Calculated properties

elementary step CH₃CH(CH₃)OH* ⟶ CH₃C(CH₃)OH* + H* on a Ru(0001) surface precovered with 4-isopropyltoluene at 0.6 nm⁻², 1.59 nm² cell, cymene: p-cymene / optB88-vdW//rev-vdW-DF2 (remark: the same calculation in rev-vdW-DF2 missed its lab check on clean surfaces' barriers; the clean surface's cell may differ in width) / transition-state energy relative to that on the clean surface, both referenced to the gas phase 0.04 eV
the reaction H2O* → OH* + H* on Rh(111) precovered with 1.9 acac per nm², 1.57 nm² cell, acac: acetylacetonate / r²SCAN+rVV10//rev-vdW-DF2 (remark: the same calculation in rev-vdW-DF2 missed its lab check on clean surfaces' barriers; the slab's lower magnetic state isn't used; the clean surface's cell may differ in width) / transition-state energy relative to that on the clean surface, both referenced to the gas phase -0.21 eV
Mo(acac)3* ⟶ Mo(CH₃C(O)CC(CH₃)O)(acac)2* + H* over Mo(110) at a precoverage of 11.4 Si nm⁻², 1.75 nm² cell, acac: acetylacetonate / RPBE//rev-vdW-DF2 (remark: the clean surface was searched harder than the layer; it binds differently on the clean surface) / transition-state energy relative to that on the clean surface, both referenced to the gas phase 3.11 eV
CH₃OH* → CH₃O* + H* on Ir(211) at an hfac precoverage of 1.6 nm⁻², 1.82 nm² cell, hfac: hexafluoroacetylacetonate / optB88-vdW//rev-vdW-DF2 (remark: the same calculation in rev-vdW-DF2 missed its lab check on clean surfaces' barriers; the clean surface's cell may differ in width) / transition-state energy relative to that on the clean surface, both referenced to the gas phase -0.27 eV